First-principles data

Ti2Ir6B (Fm-3m) by PBEsol+DMFT => long-time d-shell moment in the paramagnet (maximum over sites) 0.000 μ_B, maximum instantaneous local moment of a d shell 1.555 μ_B, quasiparticle mass enhancement 1.021
Ga2ZrO5 (Cmcm) by DFT-HSE06 => calculated band-gap energy 5.24 eV
MoWTiHf2N5 (Imm2) by BEEF-vdW => electronic density of states near the Fermi level (within about 0.2 eV) 0.369 states/eV per atom
NbRuCo2 (Amm2) by PET-OMat-S (machine-learned potential) => E_f -0.12 eV per atom
ordered MnCo2Si0.5Ge0.5 (P4/mmm), -2% biaxial strain parallel to (001) by PBEsol+SOC => electronic density of states near the Fermi level (within about 0.2 eV) 0.335 states/eV per atom, max. atomic spin moment m_s 3.049 μ_B, largest single-atom μ_orb (magnitude) 0.027 μ_B
Zr3Co2Ga3 (P-62m) by DFT-r2SCAN => electronic density of states near the Fermi level (within about 0.2 eV) 0.531 states/eV per atom
ordered Pt2Si0.5Ge0.5 (Pmn21) by DFT-PBEsol => E_f -0.51 eV per atom
Ba2LaTaO6 (P21/c) by DFT-r2SCAN => a 6.159 Å, length of lattice vector b 6.099 Å, cell length c 10.54 Å, D_calc 7.084 g/cm^3, mean NN distance 2.182 Å, angle β between the conventional lattice vectors a and c 125.2 °
Hf2NbMo3 (R-3m), +2% (0001) biaxial strain, out-of-plane dimension fixed by DFT-PBEsol => electronic density of states near the Fermi level (within about 0.2 eV) 0.615 states/eV per atom, E(ε) − E(0) 18.42 meV atom⁻¹, ⟨σ_∥⟩ (tension positive) 8.317 GPa
In3Al2Ga2Sb2As5 (Cm) by DFT-PBEsol => volume per atom 26.6 A^3/atom
C7H9NO2Se (P1), +2.4% axial strain in the [001] direction by HSE06+D3 => calculated band-gap energy 5.22 eV
MgHfO3 (magnesium hafnate) (R-3) by MACE-MPA-0 (machine-learned potential) => lowest zone-center optical phonon frequency (negative if imaginary) 121.7 cm^-1
WV2O6 (P42/mnm), +1.5% uniaxial strain along [100] by r2SCAN+D3(BJ) => calculated band-gap energy 0.00 eV
Co7Sn (Fm-3m), using the Rh7Sn cell parameters by PBEsol+DMFT => long-time d-shell moment in the paramagnet (maximum over sites) 1.804 μ_B, maximum instantaneous local moment of a d shell 1.966 μ_B, quasiparticle mass enhancement 6.519
ordered AlP0.125As0.375Sb0.5 (C2), +0.75% axial strain in the [010] direction by DFT-PBEsol => calculated band-gap energy 1.12 eV
ordered ScSi1.25Ge0.75 (Cm) by DFT-PBEsol => Debye temperature from elastic constants 530.0 K
TiV3Rh12 (Im-3m) by DFT-PBEsol => volume per atom 13.5 A^3/atom
Ga5N2P2As (Imm2) by DFT-PBEsol => shear modulus (VRH average) 60.01 GPa, aggregate Young's modulus Y (VRH) 151.8 GPa, ν_VRH 0.265, H_V (empirical estimate) 9.062 GPa, longitudinal wave speed c_L in a polycrystal 6.036 km/s
TaOBr2I (C2/m) by rev-vdW-DF2 => E_f -1.64 eV per atom
W4Ta3ReSn4 (Amm2) by DFT-PBEsol => calculated band-gap energy 0.00 eV
Cr4Ru (I4/m) by DFT-PBEsol => volume per atom 11.6 A^3/atom
KMgBiI6 (P312) by r2SCAN+rVV10 => E_f -1.25 eV per atom
C5H4N2O3Se2 (P-1), at a pressure of 1.5 GPa by PET-OMAD-S+D3(BJ) (machine-learned potential) => volume per atom 10.2 A^3/atom
Mg5Zr3 (I4/mmm), -4.5% (001) biaxial strain, out-of-plane dimension fixed by DFT-HSE06 => electronic density of states near the Fermi level (within about 0.2 eV) 0.731 states/eV per atom, E(ε) − E(0) 42.67 meV atom⁻¹, ⟨σ_∥⟩ (tension positive) -7.532 GPa